{"formula": "Pb4SnSe3Te2", "sg": "R3m, #160", "xc": "GW (G0W0 from r2SCAN)", "theoretical smallest direct gap [eV]": 0.684}